Computed values

r²SCAN+rVV10 predicts that the etch step (*Ge)3GeH + HF(g) + NH3(g) → (*Ge)3GeF + H2(g) + NH3(g) (HF replacing H, with NH3 as the proton's relay) on hydrogen-terminated germanium (111) with one Ge-H bond per top-layer atom (simulation cell of 1.25 nm²) has a Ge-F distance at the transition state (a bond that the reaction forms) of 1.87 Å, a N-H distance at the transition state (a bond that the reaction forms) of 1.02 Å, a H-H distance at the transition state (a bond that the reaction forms) of 1.07 Å, a scissile F–H bond length in the transition structure of 1.94 angstrom, a scissile N–H bond length in the transition structure of 1.24 angstrom and a scissile Ge–H bond length in the transition structure of 1.82 angstrom.